First-principles data

trigonal SrPtSeO<sub>6</sub> (P312, no. 149) by r2SCAN with spin–orbit coupling => r2SCAN gap with SOC 2.49 eV
CeHf3O8 (P1) by r2SCAN with spin–orbit coupling => r2SCAN gap with SOC 2.08 eV
monoclinic Ca<sub>2</sub>ScPaN<sub>4</sub> (P2/m, no. 10) by r2SCAN with spin–orbit coupling => r2SCAN gap with SOC 1.21 eV
orthorhombic Fr<sub>2</sub>PdS<sub>2</sub> (Immm, no. 71) by r2SCAN with spin–orbit coupling => r2SCAN gap with SOC 1.19 eV
triclinic C<sub>5</sub>H<sub>10</sub>N<sub>7</sub>NaO<sub>2</sub> (P-1, no. 2) by r2SCAN with spin–orbit coupling => r2SCAN gap with SOC 5.35 eV
monoclinic Zn(H<sub>2</sub>SO<sub>4</sub>)<sub>2</sub>(HSO<sub>4</sub>)<sub>2</sub> (P2<sub>1</sub>/c, no. 14) by r2SCAN with spin–orbit coupling => r2SCAN gap with SOC 6.36 eV
In3SiF7 (Cm) by r2SCAN with spin–orbit coupling => r2SCAN gap with SOC 2.14 eV
tetragonal Ba<sub>4</sub>OF<sub>6</sub> (P4<sub>2</sub>/nmc, no. 137) by r2SCAN with spin–orbit coupling => r2SCAN gap with SOC 3.97 eV